DFT results

With LAK on r²SCAN geometries, we obtain for an In atom (bonded to 5 O; to 6 O without the defect; 3.33 Å from the defect) at an O vacancy (charge +2; the missing O was bonded to 3 In; nearest metals In at 1.8 Å, In at 2.1 Å, In at 2.5 Å, In at 3.3 Å and Ga at 3.3 Å) in amorphous In-Ga oxide (In:Ga = 2:1) (remark: such values missed their lab check, which had only other elements; a learned potential made the glass; includes a lasting rearrangement of the glass) a quadrupole coupling C_Q of ¹¹⁵In of -177 MHz.

With HSE06 on r²SCAN geometries, we obtain for an In atom (bonded to 7 O at 2.17 to 2.52 Å) in amorphous InGaZnO4 (cooled at 3 K/ps) (defect-free, quenched sample 6) (remark: such values missed their lab check, which had only other elements; a learned potential made the glass) a quadrupole coupling C_Q of ¹¹⁵In of -202 MHz.

Calculations on an In atom (bonded to 5 O; to 6 O without the defect; 3.21 Å from the defect) at an O vacancy (charge +2; the missing O was bonded to 3 Ga; nearest metals Ga at 2.1 Å, Ga at 2.4 Å, Ga at 2.5 Å, In at 3.2 Å and Ga at 3.3 Å) in amorphous In-Ga-O with In:Ga = 1:2 with r²SCAN (remark: such values missed their lab check, which had only other elements; a learned potential made the glass) yield a quadrupole coupling C_Q of ¹¹⁵In of -369 MHz and a field-gradient asymmetry η of 0.58.

With r²SCAN, we obtain for an In atom (bonded to 5 O at 2.08 to 2.22 Å) in amorphous In-Zn oxide (In:Zn = 1:3) (defect-free, quenched sample 5) (remark: such values missed their lab check, which had only other elements; a learned potential made the glass) a quadrupole coupling C_Q of ¹¹⁵In of -154 MHz and a field-gradient asymmetry η of 0.32.

Calculations on an In atom (bonded to 5 O and 1 H; to 6 O without the defect; 2.20 Å from the defect) at an O vacancy holding one H (charge -1; as H on metal; the missing O was bonded to 2 In, 1 Ga and 1 Zn; nearest metals Zn at 1.8 Å, Ga at 2.0 Å, In at 2.2 Å, In at 2.6 Å and In at 3.3 Å) in amorphous InGaZnO_x (In/Ga/Zn molar ratio 3/2/1) with LAK on r²SCAN geometries (remark: such values missed their lab check, which had only other elements; a learned potential made the glass; it may ionize in a larger cell; metals trap two of the electrons, and in HSE06 such forms are almost never as stable as charge +1; includes a lasting rearrangement of the glass) yield a quadrupole coupling C_Q of ¹¹⁵In of 244 MHz.

With HSE06 on r²SCAN geometries, we obtain for an In atom (bonded to 5 O; 3.52 Å from the defect) at interstitial H (charge -1; as H on metal; nearest metals Zn at 1.6 Å, In at 2.0 Å, In at 3.3 Å, In at 3.3 Å and Zn at 3.4 Å) in amorphous InGaZnO_x (In/Ga/Zn molar ratio 5/1/6) (remark: such values missed their lab check, which had only other elements; a learned potential made the glass; usually not the lowest form at this charge) a quadrupole coupling C_Q of ¹¹⁵In of 249 MHz.

Calculations on an In atom (with a share of the trapped electrons; neighbours O at 2.08, 2.13, 2.13 and 2.32 Å; H at 2.36 Å; nearest metal Ga at 2.78 Å; 2.23 Å from the defect) at an O vacancy with one H 2.2 Å away (charge -1; as H on metal; the missing O was bonded to 3 In and 1 Ga; the metals nearest to the vacant site are Ga at 1.6 Å, In at 2.2 Å, In at 2.5 Å, In at 2.5 Å and Ga at 3.4 Å) in amorphous InGaZnO_x (In/Ga/Zn molar ratio 2/1/2) with r²SCAN (remark: such values missed their lab check, which had only other elements; a learned potential made the glass; it may ionize in a larger cell; metals trap two of the electrons, and in HSE06 such forms are almost never as stable as charge +1) yield a quadrupole coupling C_Q of ¹¹⁵In of 199 MHz and a field-gradient asymmetry η of 0.65.

With LAK on r²SCAN geometries, we obtain for an In atom (bonded to 6 O; 2.52 Å from the defect) at an O vacancy holding two H (charge +2; as one H on metal and a hydroxyl; the missing O was bonded to 2 In and 2 Ga; nearest metals Ga at 2.0 Å, In at 2.3 Å, Ga at 2.3 Å, In at 3.0 Å and In at 3.3 Å) in amorphous In-Ga-O with In:Ga = 1:1 (remark: such values missed their lab check, which had only other elements; a learned potential made the glass) a quadrupole coupling C_Q of ¹¹⁵In of 106 MHz.